Computed values

Y4P3F3 (P2/m); SevenNet-0 (machine-learned potential); formation enthalpy: -2.38 eV per atom
TaNbC2 (P4/mmm); DFT (PBE); formation enthalpy: -0.65 eV per atom
Mg5S3Se2 (R3m); PET-MAD-S 1.6+D3(BJ) (machine-learned potential); formation enthalpy: -1.61 eV per atom
ordered Ga0.25Al0.75P0.25Sb0.25As0.5 (Amm2); DFT (PBE); formation enthalpy: -0.37 eV per atom
In4GaAs5 (R3m); DFT (LDA) (remark: doubtful: it includes the strain energy of another functional's geometry); formation enthalpy: -0.20 eV per atom
SnZn2SeTe2 (Cm); DFT (PBEsol); formation enthalpy: -0.30 eV per atom
DyNi5Sn (P63/mmc); DFT (PBE); formation enthalpy: -0.37 eV per atom
NbZrO4 (P-4m2); DFT (PBE); formation enthalpy: -2.87 eV per atom
WMoS2Se2 (P-6m2); DFT (LDA); formation enthalpy: -0.88 eV per atom
NaCa2Ta3O10 (P4/mmm); SevenNet-l3i5+D3(BJ) (machine-learned potential); formation enthalpy: -2.86 eV per atom
double perovskite La2CrFeO6 (R-3); DFT (PBEsol); formation enthalpy: -2.70 eV per atom
Bi2CrO5 (Cmc2_1); PBE+U; formation enthalpy: -1.79 eV per atom